Simulation summary

Compound & Space group & System & Method & Remark & Result & experiment \\
\hline
NbSSe & - & sheet & WC & doubtful & work function Φ 5.85 eV & - \\
YInAlN$_{3}$ & P3m1, trigonal & - & GGA-PBE & - & lattice constant a 3.264 Å; c-axis length 7.866 Å; D$_{calc}$ 6.242 g/cm³; mean distance to the closest neighbouring atom 2.256 Å & - \\
FeCoPtNi & Pmmm, orthorhombic & uniaxial strain ε = +1% along [010] & GGA-PBE & doubtful & mean Fermi velocity ⟨v$_{F}$⟩ 3.550 10⁵ m/s & - \\
ordered Hf$_{0.5}$Zr$_{0.5}$O$_{2}$ & Pmmn, orthorhombic & - & GGA-PBEsol & - & bulk modulus 196 GPa & - \\
Pd$_{2}$NiSn & Pmmn, orthorhombic & - & SevenNet-0 (machine-learned potential) & - & bulk modulus 162 GPa & - \\
α-Fe & - & - & GGA-PBEsol & - & θ$_{D}$ from the mean sound velocity 520.6 K & Debye temperature = 467 K (bulk Fe, approximate value) \\
Ca4PdO6 & R-3c & -3.6% biaxial strain in the (0001) plane & PET-MAD-S 1.6 (machine-learned potential) & - & E(ε) − E(0) 23.79 meV atom⁻¹; half-trace of the in-plane stress tensor (compression negative) -8.894 GPa & - \\
Sb$_{2}$S$_{3}$ & - & sheet, in-plane strain: +0.5%, biaxial & HSE06 hybrid DFT & - & calculated band gap 1.11 eV & - \\